DFT results

TiO<sub>2</sub> (anatase, 8 f.u.) with 2 of the Ti sites occupied by Ba and 2 of the O sites vacant (lowest-energy configuration found, zero stress) was studied in PBEsol (remark: the same calculation in r2SCAN+rVV10 missed its lab check; the rutile cell is probably only metastable; the rutile cell is partly reconstructed; the anatase cell is probably only metastable; these methods wrongly put other TiO2 phases below rutile), where its energy relative to the rutile phase equals -153.2 meV per formula unit.
(2,4-dimethylpentadienyl)(ethylcyclopentadienyl)ruthenium adsorbed on a full inhibitor layer of acetic acid (bound by AcOH + NH2* → C2H3O2* + NH3; 4.3 per nm²), less one molecule per cell, on amorphous Si<sub>3</sub>N<sub>4</sub> surface with 4.3 NH<sub>2</sub> nm⁻² and 4.3 NH nm⁻² (cell footprint 1.16 nm²) was studied in optB88-vdW//r2SCAN+rVV10 (remark: not checked against measurements; one patch of a glass that a learned potential made; the slab has a lower form), where its molecular adsorption energy (negative if bound) equals -1.26 eV.